SiMe3Cl adsorbed on α-cristobalite SiO2(101) with 4.9 Cl per nm², coverage 0.61 per nm², intact / r2SCAN+rVV10 / deformation energy of the surface: 0.03 eV / deformation energy of the adsorbate: 0.00 eV / interaction energy of the deformed adsorbate and surface: -0.36 eV / nonlocal dispersion term of the adsorption energy: -0.29 eV
one H2 molecule on free-standing pristine monolayer 1H-WSe2 / RPBE-D3(0) on r2SCAN+rVV10 geometries (remark: r2SCAN+rVV10 missed its lab check on the few such cases measured) / adsorption energy (in its physisorption well, negative if bound): -0.083 eV
cubic Y2O3 in Ia-3, Ge on Y's site next to N on O's site, charge 0, on the Y site with 6 O at 2.25 to 2.33 Å, atom: Ge with 1 N at 1.83 Å and 3 O at 1.86 to 1.88 Å, part of the defect / r2SCAN ΔSCF (remark: such values missed their lab check) / core-level Ge 2p binding-energy shift (relative to Ge on Y's site at charge +1): -1.00 eV / initial-state part of the Ge 2p shift (relative to Ge on Y's site at charge +1): -0.82 eV / final-state (screening) part of the Ge 2p shift (relative to Ge on Y's site at charge +1): -0.18 eV
reaction Ni(CH2CHCH2)(Cp)* → Ni(Cp)* + CH2CHCH2* on Al/Ni-terminated NiAl(110) precovered with 12.8 Al per nm², surface cell area 0.94 nm² / harmonic transition-state theory on RPBE//rev-vdW-DF2 (remark: the barrier may be far too high, as the path may not begin at the reactant's lowest pose; the surface itself rearranges; may be too fast, as any rise to the separated fragments isn't counted) / log10 of the reaction probability per collision from the gas (300 °C): -10.6
ruthenium in No. 194, freestanding (0001) thin film (t = 2.99 nm), 14-atomic-layer slab, ordered H adsorption on the top side at a coverage of 7.9 × 10¹⁴ atoms/cm² / r²SCAN / relaxed interlayer spacing (layers 1 and 2 from the top): 2.077 Å / relaxed interlayer spacing (layers 2 and 3 from the top): 2.130 Å / relaxed interlayer spacing (layers 3 and 4 from the top): 2.151 Å
monoclinic ZrO2 in P21/c, C on O's site next to Ga on Zr's site, charge 0, spin 1/2, on the O site with 3 Zr at a mean 2.09 Å, about C1 symmetry, nucleus: Zr with 7 O at 2.05 to 2.30 Å and 1 C at 2.76 Å, 2.76 Å from the atom with the most spin / r2SCAN on HSE06 geometries (remark: this charge is never the stable one; the isotropic part lacks core polarization; in a test radical the isotropic part was over 25% off the all-electron value) / axial ⁹¹Zr hyperfine coupling b (A∥ = a + 2b): -2.50 MHz
the gas-phase protolysis ReCl5 + (CH3)3CNH2 → Re((CH3)3CNH)Cl4 + HCl / transition-state theory with Eckart tunneling on PBE0-D3(BJ)//ωB97X-D3(BJ) (ωB97X-V for some structures) (remark: the same calculation in ωB97M-V missed its lab check on rates; strong spin-orbit coupling is left out) / log10 of the rate constant in cm³ molecule⁻¹ s⁻¹ (100 °C, high-pressure limit): -15.1 / log10 of the rate constant in cm³ molecule⁻¹ s⁻¹ (200 °C, high-pressure limit): -15.1 / log10 of the rate constant in cm³ molecule⁻¹ s⁻¹ (300 °C, high-pressure limit): -15.0 / log10 of the rate constant in cm³ molecule⁻¹ s⁻¹ (400 °C, high-pressure limit): -15.0
the gas-phase dissociative ionization e⁻ + Cu(nacnac)(NCMe) → Cu(NCMe) + nacnac⁺ (rearranged) + 2 e⁻, NCMe: acetonitrile, nacnac: N,N'-dimethyl-2,4-pentanediiminato / ωB97M-V//ωB97X-D3(BJ) (remark: not checked against measurements) / thermochemical threshold energy at 0 K: 8.37 eV